First-principles data

formula  case  method  remark  result
NH2/NH-terminated amorphous Si3N4 (4.3 NH2/nm², 4.3 NH/nm²)  bis(cyclopentadienyl)cobalt adsorbed, 1.16 nm² cell  transition-state theory on optB88-vdW//r²SCAN+rVV10  not checked against measurements; one patch of a glass that a learned potential made; the slab has a lower form  Arrhenius activation energy of molecular desorption (250 °C) 0.71 eV; log10 of the rate constant of molecular desorption in s⁻¹ (150 °C) 8.3; log10 of the rate constant of molecular desorption in s⁻¹ (250 °C) 10.0; log10 of the rate constant of molecular desorption in s⁻¹ (350 °C) 11.1; log10 of the rate constant of molecular desorption in s⁻¹ (450 °C) 11.8
clean (110) surface of molybdenum  bis(tert-butylimido)bis(dimethylamido)molybdenum adsorbed on a full inhibitor layer of bis(dimethylamino)dimethylsilane (bound by SiMe2(NMe2)2 → SiC6H17N2* + ½ H2; 2.0 per nm²), less one molecule per cell,, 1.54 nm² cell  transition-state theory on r²SCAN+rVV10  not checked against measurements; the inhibitors move aside, over an unknown barrier; with estimated vibrations  Arrhenius activation energy of molecular desorption (250 °C) 1.59 eV; log10 of the prefactor of molecular desorption in s⁻¹ (250 °C) 23.3; log10 of the rate constant of molecular desorption in s⁻¹ (150 °C) 4.3; log10 of the rate constant of molecular desorption in s⁻¹ (250 °C) 7.9; log10 of the rate constant of molecular desorption in s⁻¹ (350 °C) 10.4
amorphous Al2O3 with 7.2 OH per 100 Å² of surface  bis(tert-butylimido)bis(dimethylamido)molybdenum adsorbed on a full inhibitor layer of acetylacetone (enol) (bound by Hacac + OH* → C5H7O2* + H2O; 3.6 per nm²), less one molecule per cell,, 1.11 nm² cell  transition-state theory on optB88-vdW//r²SCAN+rVV10  not checked against measurements; crowded by its periodic images; one patch of a glass that a learned potential made; the slab has a lower form; with estimated vibrations  Arrhenius activation energy of molecular desorption (250 °C) 1.36 eV; log10 of the rate constant of molecular desorption in s⁻¹ (150 °C) 3.5; log10 of the rate constant of molecular desorption in s⁻¹ (250 °C) 6.7; log10 of the rate constant of molecular desorption in s⁻¹ (350 °C) 8.7
clean (110) surface of tungsten  1,3-dimethylimidazol-2-ylidene adsorbed, 1.13 nm² cell  transition-state theory on optB88-vdW//r²SCAN+rVV10  not checked against measurements  Arrhenius activation energy of molecular desorption (250 °C) 3.41 eV; log10 of the rate constant of molecular desorption in s⁻¹ (150 °C) -21.2; log10 of the rate constant of molecular desorption in s⁻¹ (250 °C) -13.4; log10 of the rate constant of molecular desorption in s⁻¹ (350 °C) -8.2; log10 of the rate constant of molecular desorption in s⁻¹ (450 °C) -4.4